DFT results

scalar-relativistic ωB97M-V gives an isolated Ti⁰–Pt⁰ atom pair (lowest-energy state found, classical scattering from the repulsive branch, as a function of c.m. collision energy) (remark: not checked against measurements) a cross section for momentum transfer at an energy of 100 eV of 4.12 Å², a cross section for momentum transfer at an energy of 300 eV of 2.69 Å², a cross section for momentum transfer at an energy of 1000 eV of 1.55 Å² and a cross section for momentum transfer at an energy of 3000 eV of 0.834 Å².

HSE06 predicts that H_i in a-In-Ga-O (In:Ga = 1:2) (mean over 6 sites with 2 Ga around the hydroxyl's O) (remark: a learned potential made the glass; not checked against measurements) has a lowest barrier for a single proton hop to another O in the +1 charge state of 0.68 eV.

PBEsol ΔSCF on r²SCAN+rVV10 geometries predicts that a Si atom (in C3H7Cl2Si; bonded to C and 2 Cl, and to 2 Cu of the surface) of reacted Si(nPr)Cl3 (split into C3H7Cl2Si (on Cu) and Cl (on Cu)) on Cu(111) (clean surface) (surface coverage 1.14 nm⁻²) (remark: its lab check passed, but had no case like this; other products may be lower) has a Si 2p3/2 BE (vs. E<sub>F</sub>, one-point calibration to experiment) of 100.90 eV.

RPBE gives W/Mo(110), single adatom at a close-packed step an E<sub>step</sub> − E<sub>terrace</sub> (adatom at the lower step edge) of -0.552 eV.

rev-vdW-DF2//r²SCAN+rVV10 gives (1,3-cyclohexadiene)(p-cymene)ruthenium adsorbed on a full inhibitor layer of (dimethylamino)trimethylsilane (bound by SiMe3(NMe2) → SiC5H14N* + ½ H2; 1.9 per nm²), less one molecule per cell, on bare Ru(0001) (1.57 nm² cell) (remark: not checked against measurements) an E<sub>ads</sub> of the molecule (negative = bound) of -1.56 eV.

PBEsol predicts that germanium-alloyed rutile TiO<sub>2</sub> containing 1 Ge in place of Ti per 8 formula units (coherent (101) epitaxy on IrO<sub>2</sub>, no misfit relaxation, film symmetry P-1) (remark: not checked against measurements) has a minimum Γ-point optical phonon wavenumber (24-atom cell, without LO/TO splitting) of 63 1/cm and a max. optical phonon freq. at Γ (24-atom cell, no NAC) of 807 1/cm.

ωB97M-V/C-PCM//B3LYP-D4 predicts that the aqueous Sn(OH)<sub>2</sub>F-OSn(OH)<sub>3</sub> + F⁻ reaction (Sn–O cleavage, SnO<sub>2</sub> cluster model) (explicit solvation by 3 further H2O, 1 mol dm⁻³ etchant, mechanism in which the metal first coordinates the new ligand) (remark: this method missed its lab check; includes the metal's uptake of water; the metal may hold too few waters; forms with a further bridge, which can be much lower, were left out) has a reactant-complex free energy at 25 °C, referenced to the free reactants of -120.2 kJ mol⁻¹, a G<sub>rel</sub> of the 1st TS (forming Sn–F bond, 25 °C, zero at separated reactants) of -104.4 kJ mol⁻¹, a Gibbs energy with respect to the infinitely separated reactants of the intermediate with the bond intact and a new group other than water coordinated to the metal at 25 °C of -168.5 kJ mol⁻¹, a relative free energy of TS2 at 25 °C (Sn-O cleavage, separated reactants taken as zero) of -116.4 kJ mol⁻¹ and a free energy of the product complex with respect to the isolated reactants at 25 °C of -129.3 kJ mol⁻¹.

r²SCAN predicts that Zr substituting for Ta in amorphous TaN (site-averaged) (remark: not checked against measurements; a learned potential made the glass; some hops don't start from their lowest state; sites were chosen for an easy hop of the host's atom) has an E<sub>m</sub> into a neighbouring V_Ta of 0.94 eV.

HSE06 predicts that a F atom occupying a N lattice site (F<sub>N</sub>) in hexagonal gallium nitride (spin state with total moment 0 μB for defect charge +2 and 1 μB for defect charge +1) (remark: one charge is never the lowest (negative U); one vibration describes it poorly; from an extrapolated curve; such values missed their lab check) has a HR factor, q = +1, starting at the q = +2 geometry of 26.

HSE06 on r²SCAN geometries gives one extra Al atom in a BPSG network with three B and two P to every 14 Si (q = 0 e, averaged over the simulation cells) (remark: not checked against measurements; the glass is a bond-switching model; charge or spin leaves the guest in some cells; a saddle is unconfirmed; a lower path may be missing) a barrier to diffuse 10 Å from its lowest-energy site of 5.15 eV.

RPBE//r²SCAN+rVV10 gives the reaction BCl3 → BCl2* + Cl* (dissociative adsorption) on bare Si(100), with buckled dimers (p(2×2)) (1.18 nm² cell) (remark: not checked against measurements) a ΔE<sub>rxn</sub> (separated reactants → product) of -1.30 eV and a reaction energy (from the separated reactants to the product, at the best site found) of -1.57 eV.

r²SCAN predicts that layered hexagonal phase of AlN with an erbium cation fraction of 41.7%, constrained to stay flat (σ = 0, single SQS configuration, Al<sub>28</sub>Er<sub>20</sub>N<sub>48</sub>) (remark: not checked against measurements) has an a-axis length of 3.579 Å and a c-axis lattice constant of 4.591 Å.

optB88-vdW//r²SCAN+rVV10 predicts that a full inhibitor layer of CF3COOH (bound by CF3COOH + OH* → C2O2F3* + H2O) on amorphous Al2O3 with 7.2 OH per nm² (1.11 nm² cell, 3.6 molecules per nm²) (remark: r2SCAN+rVV10 missed its lab check on layers' densities and losses; one patch of a glass that a learned potential made; the slab has a lower form) has a mean ΔE<sub>rxn</sub> per molecule of -0.66 eV and a reaction energy of re-inserting the least stable molecule into the layer of -0.32 eV.

r²SCAN ΔSCF on r²SCAN+rVV10 geometries predicts that a surface Ti atom (bonded to 5 N, and to O of the adsorbate; 0.1 Å below the adsorbate-free surface's top heavy atom) beside intact adsorbed BuOH on clean TiN(100) slab (surface coverage 0.86 nm⁻²) (remark: its lab check passed, but had no case like this) has a Ti 2p3/2 binding energy shift relative to the substrate peak of 0.16 eV, an initial-state component of the Ti 2p3/2 binding energy shift with respect to the substrate line of 0.25 eV and a final-state term of ΔE<sub>B</sub>(Ti 2p3/2) relative to the substrate peak of -0.09 eV.

r²SCAN gives the O atom (of those within 4 Å) whose 1s level changes most at an O vacancy holding one H (charge -1; with two electrons trapped on metals) in a-In–Ga–Zn–O with cation ratio In:Ga:Zn = 1:3:6 (remark: such values missed their lab check; a learned potential made the glass; some sites may ionize in a larger cell; some sites aren't minima in HSE06; some sites include a lasting rearrangement of the glass; most sites are probably less stable than at charge +1) a ¹⁷O NMR quadrupolar coupling magnitude abs(C_Q), averaged over 12 sites of 3.21 MHz, a smallest absolute ¹⁷O quadrupole coupling constant C_Q among 12 sites of 1.07 MHz, a maximum absolute nuclear quadrupole coupling constant C_Q of oxygen-17 among 12 sites of 5.38 MHz and a 1σ dispersion in the magnitude of C_Q (e²qQ/h) for ¹⁷O over 12 sites of 1.61 MHz.

r²SCAN+SOC gives OsGe<sub>2</sub> (osmium digermanide) [C2/m, monoclinic] (structure optimized with r2SCAN, axes chosen so that a > c > b) (remark: its Fermi surface is small, so slight doping could change this greatly; it has a gap, or nearly one, in some functional, so may be no metal) a Fermi velocity averaged over the Fermi surface of 2.25 ×10⁵ m/s.

ωB97M-V//ωB97X-D3(BJ) gives gaseous TiO (name: titanium monoxide) a spin multiplicity of the ground state of 3.

PBEsol on HSE06 geometries gives an O vacancy with added N (charge -1; 6.2 Å into the amorphous InGa3Zn2O8 from the interface; nearest its centre are N at 0.0 Å, Ga at 1.9 Å and Ga at 1.9 Å) in a stack of amorphous HfO<sub>2</sub> film on amorphous InGa<sub>3</sub>Zn<sub>2</sub>O<sub>8</sub> (remark: atoms' shifts narrowly missed their lab check; one small model of the interface; includes a wider rearrangement of the stack) an initial-state O 1s core-level shift (CLS) in binding energy due to the defect for a single atom at 3.2 Å from its centre (highest in value of 5 inequivalent sites there) of 0.08 eV, an initial-state O 1s core-electron binding energy shift (ΔCEBE) induced by the defect on one atom lying 3.3 Å from its centre, the lower in value of 2 classes at that radius of -0.33 eV, a defect-induced O 1s BE shift without final-state effects (one atom 3.3 Å from the defect center, higher signed value of the 2 site types there) of -0.16 eV and a defect-induced initial-state ΔE<sub>B</sub>(Zn 2p) for one atom at a distance of 3.3 Å from the defect center of -0.20 eV.

HSE06 on r²SCAN geometries gives an O atom (bonded to 4 In; 2.85 Å from the defect) at interstitial H (charge -1; as a hydroxyl; nearest metals In at 2.6 Å, Zn at 2.7 Å, In at 2.7 Å, In at 2.7 Å and Zn at 2.8 Å) in amorphous In-Zn-O with In:Zn = 2:1 (remark: such values missed their lab check; a learned potential made the glass; it may ionize in a larger cell; metals trap two of the electrons, and in HSE06 such forms are almost never as stable as charge +1) a ¹⁷O quadrupolar coupling constant C_Q of 1.85 MHz.

ωB97X-D3(BJ) predicts that gaseous ZnEt2(NH3)⁻ (doublet, in loosely held pieces, anion of: amminediethylzinc) (remark: more diffuse functions might bind the anion more; the ion is at best metastable) has a zero-point energy E<sub>ZP</sub> of 4.436 eV.

r²SCAN+rVV10 with PBEsol's Born charges and ε∞ gives the RP-type layered perovskite Sr<sub>2</sub>TiO<sub>4</sub> ((001) film at -3% biaxial strain, space group Cmce, the ideal Ruddlesden-Popper cell's axes a ≤ b, single domain at 0 K and fixed strain) (remark: this method missed its lab check) a mean static relative permittivity of 33.7, a static dielectric constant perpendicular to the film of 23.4, a total (electronic + ionic) dielectric constant along a of 38.9, a b-axis static dielectric constant of 38.9 and a static permittivity ε<sub>c</sub> of 23.4.

r²SCAN+rVV10 predicts that a free-standing (100) film of 8 cation layers cut from tetragonal (P42/nmc) Hf0.5Zr0.5O2 (indexed on a 3.6 × 3.6 × 5.2 Å cell, Hf and Zr in alternate planes, with 3 H2O taken up on each face per 37 Å² cell) (remark: not checked against measurements; it may have no barrier to the lower form; only metastable) has an in-plane surface stress τ in the direction of the 5.18 Å cell vector (positive in tension) of -0.73 N/m, a surface stress τ transverse to the 5.18 Å unit-cell edge (τ > 0 tensile) of 2.37 N/m and a magnitude of the surface shear stress along the 5.18 Å cell edge of 0.71 N/m.

RPBE gives CO adsorbed on clean cubic TaN(100) (distorted) (adsorbed without dissociation, 0.65/nm²) (remark: the same calculation in r2SCAN+rVV10 missed its lab check; the thin slab distorts; the surface is metastable, as it has a lower form; at best metastable, as a reacted form is lower in r2SCAN+rVV10; a bond of the surface opens) an E<sub>ads</sub> (negative for stable adsorption) of -1.84 eV.

B3LYP-D4/C-PCM gives the first transition state in the aqueous cleavage of the Si-O bond of Si(OH)3-OC2H5 (a cluster model of deposited SiO2) by HF2⁻ (3 further explicit waters, etchant at 1 mol/L, associative path; at this point: Si-F forms and H transfer) an interatomic distance r(Si-O) for the bond to the departing group of 1.678 Å, an absolute value of the imaginary frequency of 137 1/cm, an internuclear distance of the nascent Si–F bond of 2.136 Å and an angle of the bond being formed to the leaving-group bond of 178 deg.

transition-state theory on r²SCAN+rVV10 gives the ligand transfer F* + Al(CH3)3 → CH3* + AlF(CH3)2, which hands CH3 to a top Si atom (originally bonded to 3 O and 1 F) on amorphous SiO2 with 4.1 F per nm² (1.45 nm² cell) (remark: this method missed its lab check on barriers; one patch of a glass that a learned potential made) a log10 of the rate of passing over the activation barrier in s⁻¹ per available site, gas reactant at 1 Torr, 150 °C of -4.4, a log10 of the rate of passing over the activation barrier in s⁻¹ per available site, gas reactant at 1 Torr, 250 °C of -3.7, a log10 of the rate of passing over the activation barrier in s⁻¹ per available site, gas reactant at 1 Torr, 350 °C of -3.3, a log10 of the rate coefficient in s⁻¹ for crossing the activation barrier from the adsorbed state, 150 °C of 0.5, a log10 of the rate coefficient in s⁻¹ for crossing the activation barrier from the adsorbed state, 250 °C of 2.4 and a log10 of the rate coefficient in s⁻¹ for crossing the activation barrier from the adsorbed state, 350 °C of 3.7.

r²SCAN+rVV10//rev-vdW-DF2 predicts that PF2 adsorbed on Si-terminated PtSi(011) (axes b < a < c) (remark: the same calculation in rev-vdW-DF2 missed its lab check) has a formation energy taking HF(g), PH<sub>3</sub>(g) and H<sub>2</sub>(g) as reference states of -1.53 eV.

PBE0-D3(BJ)/SMD//B3LYP-D4 predicts that the aqueous cleavage of the Ti-N bond of TiF3-NH2 (a cluster model of the oxidised surface of a nitride of Ti) by F⁻ (3 further explicit waters, etchant at 1 mol/L, a path on which the metal first binds the new group) (remark: this method missed its lab check; the metal has fewer neighbors than in many solids, so may react far more easily than its film; the metal may hold too few waters; ωB97M-V's barriers on metals are below measured ones) has a maximum Gibbs energy rise from the reactants or any minimum to a later transition state at 25 °C of 35.8 kJ mol⁻¹ and a base-10 logarithm of the per-bond Eyring rate in s⁻¹ at 25 °C and an etchant concentration of 1 mol L⁻¹ of 6.5.

PBEsol ΔSCF on r²SCAN+rVV10 geometries gives a surface W atom (bonded to 10 W, and to 3 C of the adsorbate; 0.1 Å above the adsorbate-free surface's top heavy atom) beside intact adsorbed pyridine on W(110) (clean surface) (surface coverage 0.88 nm⁻²) (remark: its lab check passed, but had no case like this) a W 4f7/2 BE (vs. E<sub>F</sub>, one-point calibration to experiment) of 31.24 eV and a W 4f7/2 binding energy shift relative to the substrate peak of -0.15 eV.

optB88-vdW//rev-vdW-DF2 predicts that the reaction HCl* → Cl* + H* on Co/Si-terminated CoSi(100) precovered with 8.5 Cl per nm² (A = 1.17 nm²) (remark: the same calculation in rev-vdW-DF2 missed its lab check on clean surfaces' barriers; the surface itself rearranges; it binds differently on the clean surface) has a difference in gas-referenced transition-state energy between the covered and clean surfaces (covered − clean) of 0.98 eV.

r²SCAN+rVV10 predicts that wurtzite AlN alloyed with Gd at 16.7% of the cation sites ((0001)-oriented film at -2% biaxial strain, single Al<sub>40</sub>Gd<sub>8</sub>N<sub>48</sub> special quasirandom structure, monodomain) (remark: not checked against measurements) has an elastic modulus C11 of 335 GPa, an elastic modulus C12 of 158 GPa, an elastic modulus C13 of 121 GPa, an elastic modulus C33 of 337 GPa and an elastic modulus C44 of 81 GPa.

r²SCAN+rVV10 gives epitaxial Cu strained to the in-plane lattice of Pd(100) (2 ML coverage) (remark: the slab's magnetism may be an artefact) a surface work function of 4.57 eV, a shortest distance between the first layer and substrate Pd atoms of 2.60 Å, a first-layer Bader charge per atom of 0.12 e, a magnitude of the topmost atomic layer's Hirshfeld magnetic moment per atom (spin only) of 0.00 μ_B and an ε<sub>d</sub> − E<sub>F</sub> (top layer) of -2.17 eV.

RPBE//PBE0-D3(BJ) gives the gas-phase reaction Zr(CH3O)(MeCp)2(CH3) → Zr(CH3O)(MeCp)2 + CH3 (remark: not checked against measurements) a molar enthalpy of reaction at 298 K of 200.8 kJ mol⁻¹.